wurtzite GaN in P63mc, Mg on Ga's site next to a vacancy of N, in its lowest form at each charge / DFT-r2SCAN (remark: its two charges lie on unlike sites or axes; not checked against measurements) / transition level (0/2+) above Ev 0.23 eV / shift per unit pressure of the (+2/0) defect level measured from the valence band edge, ET − EV -37 meV/GPa / pressure coefficient of EC − ε(+2/0) 73 meV/GPa
Si–Cl bond cleavage in SiCl3-Cl by F⁻ in aqueous solution, 3 further explicit waters, etchant at 1 mol/L, associative path / LC-ωPBE-D3(BJ)/SMD//B3LYP-D4 (remark: this method missed its lab check) / ΔG of the reactant complex vs. separated reactants (25 °C) 38.7 kJ/mol / ΔG of the adduct intermediate with respect to the separate reactants at 25 °C -24.2 kJ/mol / relative free energy of TS2 at 25 °C (Si-Cl cleavage, separated reactants taken as zero) -6.8 kJ/mol / Gibbs free energy change from the separated reactants to the product complex at 25 °C -55.1 kJ/mol
SiHN(CH3)2 adsorbed on Si-terminated ZrSi2(021) (axes c < a < b) / rev-vdW-DF2 / net charge of the adsorbed species by Bader analysis -0.14 e / work function change upon adsorption at one adsorbate per 0.92 nm² -0.80 eV / highest unscaled harmonic adsorbate frequency ω_max 3003 1/cm
cassiterite (tin dioxide), interstitial arsenic, in the lowest form on its migration path / DFT-PBEsol (remark: depends on the cell's size; a rival form or path lies close; not checked against measurements) / relaxation volume at charge +3, Fermi level at the top of the valence band 16.9 Å³ / trace of the relaxation volume tensor for q = +3, EF at the CBM 42.7 Å³
amorphous Ga-Zn oxide (Ga:Zn = 5:1), Ga atom (neighbours O at 1.84, 1.87 and 1.92 Å; nearest metal Ga at 2.98 Å; 1.61 Å from the defect) with the most spin in its sphere at an O vacancy (charge +1; the missing O was bonded to 2 Ga and 1 Zn; nearest metals Ga at 1.6 Å, Zn at 2.0 Å, Ga at 2.5 Å, Ga at 2.8 Å and Ga at 3.2 Å) / DFT-r2SCAN (remark: a learned potential made the glass; this form is never the stable one in HSE06) / s-channel spin population in the atom's projector augmented-wave sphere 0.150 electrons / p-projected spin density integrated over the atomic PAW sphere 0.124 electrons / d-orbital spin population in the atom's PAW sphere 0.003 electrons
B on Te's site in free-standing monolayer 2H-MoTe2 / dielectric-dependent range-separated hybrid r2SCAN / most positive stable charge state 1 e / lowest stable charge state -1 e
Hf3Ni4Ge4 in Immm, r2SCAN structure, axes a < b < c / LAK / ρλ along the a axis at constant λ 28.5 ×10⁻¹⁶ Ω m² / ρλ along the b axis at constant λ 40.6 ×10⁻¹⁶ Ω m² / product of bulk resistivity and electron mean free path for current along c, with constant mean free path 57.8 ×10⁻¹⁶ Ω m² / resistivity scaling figure of merit ρλ (constant-λ approximation, from orientation-averaged σ) 39.0 ×10⁻¹⁶ Ω m²
amorphous In-Ga-Zn-O (In:Ga:Zn = 2:2:1), O atom (bonded to 2 In and 1 Ga at 1.79 to 2.27 Å), defect-free, quenched sample 4 / HSE06 on r2SCAN geometries (remark: such values missed their lab check; a learned potential made the glass; the sign means little, as η is near 1) / ¹⁷O C_Q 4.63 MHz
CH3 on N's site in free-standing monolayer h-BN / r2SCAN+rVV10 (remark: the same atoms are lower as another defect; the conduction band edge is a weakly bound state; such values missed their lab check) / transition level (0/2+) below Ec 6.50 eV / transition level (2−/0) below Ec -0.10 eV
amorphous indium-gallium oxide (3:1 In:Ga), O atom (neighbours Ga at 1.88 Å (which has 4 O), In at 2.06 Å (6 O), In at 2.10 Å (5 O)), defect-free, quenched sample 4, 1 eV broadening, energy scale calibrated to ZnO's measured peak / r2SCAN with a full core hole (remark: not checked against measurements; a learned potential made the glass) / O K-edge XAS peak cross-section (1st of 2 peaks) 1.04 Mb / σ_abs at O K-edge peak 2 of 2 0.83 Mb
zinc blende ZnSe in F-43m, interstitial iron / DFT-HSE06 / Fe–Se nearest-neighbour bond length for charge +2 2.45 Å / Fe–Zn nearest-neighbour bond length for charge +1 2.60 Å
the gas-phase dissociative electron attachment e⁻ + VF4 → VF3⁻ + F / ωB97M-V//ωB97X-D3(BJ) (remark: not checked against measurements; a structure keeps a stray imaginary mode) / thermochemical threshold Eth(0 K) 2.73 eV
amorphous InGaZnO4, O atom (bonded to 1 In, 1 Ga and 1 Zn; 3.58 Å from the defect) at interstitial H (charge -1; as a hydroxyl; nearest metals Ga at 2.3 Å, In at 2.8 Å, In at 2.9 Å, In at 3.2 Å and In at 3.3 Å) / DFT-r2SCAN (remark: such values missed their lab check; a learned potential made the glass; it may ionize in a larger cell; metals trap two of the electrons, and in HSE06 such forms are almost never as stable as charge +1) / ¹⁷O C_Q 5.00 MHz / asymmetry parameter η of the electric field gradient tensor 0.32
the reaction Sc(Me-amd)* → Sc* + Me-amd* on Sc/Si-terminated ScSi(010) (axes c < a < b), Me-amd: N,N'-dimethylacetamidinate / harmonic transition-state theory on r2SCAN+rVV10//rev-vdW-DF2 (remark: the same calculation in rev-vdW-DF2 missed its lab check on barriers; the program warned about an electronic state) / log10(k1/s⁻¹), forward step, T = 200 °C -3.6 / log10(k1/s⁻¹), forward step, T = 300 °C -0.7 / log10(k1/s⁻¹), forward step, T = 400 °C 1.4 / base-10 logarithm of the per-site reverse rate constant in s⁻¹ at 300 °C and unit coverages 8.3
amorphous Ga-Zn oxide (Ga:Zn = 1:1), Zn atom (bonded to 5 O; 2.54 Å from the defect) at interstitial H (charge -1; as a hydroxyl; nearest metals Ga at 2.4 Å, Ga at 2.5 Å, Zn at 2.5 Å, Ga at 2.7 Å and Ga at 2.9 Å) / DFT-r2SCAN (remark: such values missed their lab check; a learned potential made the glass; metals trap two of the electrons, and in HSE06 such forms are almost never as stable as charge +1; includes a lasting rearrangement of the glass) / electric quadrupole interaction constant C_Q(⁶⁷Zn) -15.5 MHz / asymmetry parameter η of the electric field gradient tensor 0.74
amorphous In-Ga-Zn-O (In:Ga:Zn = 3:1:1), O atom (bonded to 1 In and 3 Zn; 2.69 Å from the defect) at an O vacancy holding two H (charge +2; as one H on metal and a hydroxyl; the missing O was bonded to 1 In and 3 Zn; nearest metals In at 2.0 Å, Zn at 2.1 Å, Zn at 2.3 Å, Zn at 2.8 Å and Zn at 3.1 Å) / DFT-r2SCAN (remark: not checked against measurements; a learned potential made the glass; without the cell's charged background, about 0.2 eV higher per unit of positive charge; with the core hole its sign may differ) / initial-state contribution to the O 1s binding energy shift from the average over O atoms in the defect-free film 0.39 eV / initial-state O 1s core-level binding energy shift relative to the same atom in the defect-free structure 0.57 eV
alpha-silicon nitride in P31c, substitutional iridium impurity at the silicon site, on the 6c site with 4 N neighbours at a mean 1.74 Å / r2SCAN with HSE06 band edges / zero-phonon line for hole capture in charge state -1 3.39 eV / Franck–Condon relaxation energy on hole trapping by the -1 charge state 0.83 eV / mean energy of the phonons coupled to hole capture by a centre of charge -1 81 meV / lower bound on the HR factor for hole capture at charge -1 10.2 / classical barrier ΔEb for non-radiative hole capture in the -1 charge state 1.97 eV / free-to-bound emission linewidth at 300 K (hole capture in charge state -1) 0.64 eV
reaction dmpd* → CH3C(CH2)CHC(CH2)CH2* + H* on Ru(10-15), dmpd: 2,4-dimethylpentadienyl / rev-vdW-DF2 / transition-state C–H bond length for the bond being broken 1.49 Å / transition-state imaginary-mode wavenumber with immobile slab atoms, sign dropped 683 1/cm / net atomic Bader charges summed over the adsorbate in the transition state -0.46 e / zero-point energy correction to the forward activation energy -0.14 eV
wurtzite AlN with Zn on 6.25% of the cation sites and W on 2.08% of the cation sites, stress-free, one quasi-random Al44Zn3WN48 cell, lowest unconstrained path found for polarization reversal in 48 formula units / DFT (LDA) (remark: not checked against measurements) / ΔEsw (switching barrier) 80.0 meV per formula unit
pair of neutral Ge and Zr atoms in vacuum, lowest electronic state found, spin-unrestricted / scalar-relativistic LDA (remark: unlike r2SCAN's) / net number of unpaired spins at a separation of 1.5 Å 0.00 / net number of unpaired spins at a separation of 1.6 Å 0.00
gaseous AlCl2(NEt2) / PBE0-D3(BJ) / Al-Cl bond distance, center to ligand 2.085 Å / Al-N bond distance, center to ligand 1.752 Å / intrinsic atomic orbital charge on the central Al 1.07 e / q(Al) of the central atom from Bader analysis 2.40 e
the reaction CH3CH2OH* → CH2CH2OH* + H* on Co(0001) / r2SCAN+rVV10//rev-vdW-DF2 (remark: not checked against measurements) / ΔE_rxn (species adsorbed separately) 0.03 eV
one tantalum atom adsorbed on the bare (001) face of β-phase Mo2N, unreacted with the surface / RPBE (remark: the same calculation in r2SCAN+rVV10 missed its lab check) / E_bind vs. free atom (> 0 if bound) 5.40 eV
theta-alumina, aluminum vacancy, charge -1, spin 1, on the Al site with 4 O at a mean 1.77 Å, about C2h symmetry, nucleus: Al with 4 O at 1.75 to 1.80 Å, 4.33 Å from the atom with the most spin, mean of 4 alike / DFT-HSE06 (remark: the isotropic part lacks core polarization) / principal ²⁷Al hyperfine coupling of smallest magnitude 0.16 MHz / intermediate-magnitude principal component of A(²⁷Al) 0.17 MHz / aluminum-27 A-tensor principal value with the largest magnitude 0.61 MHz